Q: What does r2SCAN meta-GGA give for indium at the coincidence-lattice interface of rhodium (111) with the titanium-terminated (111) face of TiN (most energetically favourable site, 1 impurity atom per 1.00 nm², cell matching 16:13, misorientation 13.9°, strain on TiN -0.4%/-0.4%) (remark: an idealized interface, with no sites tried inside the TiN)?
A: The shortest In-Rh distance from the solute is 2.72 Å, the QTAIM charge of the In solute is 0.76 e, the on-site moment of the In solute by Hirshfeld population analysis is 0.00 μB and the Voronoi atomic volume of segregated In is 15.0 Å3.